PBEsol gives TiTaRu2Al4 (P4mm) a theoretical VBM–CBM gap of 0.00 eV.
r2SCAN predicts that cubic CuNi4Ti (F-43m) (at 10 GPa) has a lattice constant a of 6.434 angstrom, a mass per unit volume of 8.635 g/cm3, a mean nearest-neighbour distance of 2.399 angstrom and an average distance from the Cu site to its 16 nearest neighbors of 2.696 angstrom.
mBJ predicts that In2GaAlO6 (Cm) (+1% biaxial strain in the (010) plane, other dimensions held) has a theoretical VBM–CBM gap of 3.66 eV.
mBEEF predicts that rutile vanadium(IV) oxide (P4_2/mnm) (applied [110]–[001] shear of +2.25%) has a magnetic moment per atom of 0.33 μ_B/atom.
r2SCAN gives tetragonal CCoFe2Y (P4/mmm) a mass per unit volume of 6.879 g/cm3, a mean nearest-neighbour distance of 2.177 angstrom, a lattice constant a of 4.005 angstrom, a c-axis length of 4.087 angstrom and an average distance from the Y site to its 12 nearest neighbors of 2.851 angstrom.
EAM (force field) gives CoCu3 (Pmmn) (remark: not the ground state) a min. optical phonon freq. at Γ (imag. as negative) of 105.4 cm^-1.
PBEsol predicts that rhombohedral BiInSeTe (R3m) has a formation energy from the elements of -0.30 eV/atom.
PET-OMat-S (machine-learned potential) gives trigonal AsCd6K3P5Rb3 (P31m) a volume per atom of 30.5 A^3/atom.
BEEF-vdW predicts that tetragonal Ba2CoNNa (P4/mmm) has an elastic constant C33 of 162.0 GPa, an elastic constant C44 of 16.49 GPa, a Poisson's ratio (Voigt–Reuss–Hill average) of 0.271, a longitudinal wave speed c_L in a polycrystal of 3.777 km/s, a speed of sound (shear waves, polycrystal) of 2.118 km/s and an elastic-constant Debye temperature T_D of 236.9 K.
HSE06 gives trigonal O5Sc2Zn2 (P-3m1) a theoretical direct band gap of 4.181 eV.
HSE06 predicts that tetragonal MoS4Sr (I4_1/amd) (+1.5% biaxial strain parallel to (001)) has an electron effective mass of 0.61 mₑ.
optB88-vdW predicts that tetragonal AgCa2CuF2S2 (P-4m2) (cell parameters taken from Sr2AgCuS2F2) has a hole effective mass (harmonic mean over directions) of 0.976 mₑ.